Simulation summary

* W(110)-(2×1)-O (θ = 1/2, 3-fold hollow sites), surface W atom (bonded to 2 O and 10 W, and to O of the adsorbate; 1.1 Å below the adsorbate-free surface's top heavy atom) beside the adsorbed product of the step H2O → OH* + H* (H2O dissociates at a bond to H), θ = 0.88 nm⁻²: r2SCAN on r2SCAN+rVV10 geometries (remark: the product may have lower forms) atoms-in-molecules (AIM) charge on W in the ground state 0.83 e, Bader charge of W with the core hole (hole charge included) 0.29 e